Formula	Case	Method	Ionisation energy [eV]
lead iodide PbI<sub>2</sub>	two-dimensional (2D) nanosheet, bilayer, 0° twist, I over deeper-lying I	PBE+D3(BJ)	6.24